Simulation summary

orthorhombic PtRh2Te2 [No. 72] was studied in r²SCAN, where its states at the Fermi level per eV per atom of its element (Pt 5d) equals 0.21, its states at the Fermi level per eV per atom of its element (Rh 4d) equals 0.40, its states at the Fermi level per eV per atom of its element (Te 5s) equals 0.028 and its states at the Fermi level per eV per atom of its element (Te 5p) equals 0.17. orthorhombic Ti5Ga2Si2 [No. 64] was studied in r²SCAN, where its states at the Fermi level per eV per atom of its element (Ti 3d) equals 1.08, its states at the Fermi level per eV per atom of its element (Ga 4s) equals 0.024, its states at the Fermi level per eV per atom of its element (Ga 4p) equals 0.21 and its states at the Fermi level per eV per atom of its element (Si 3p) equals 0.061.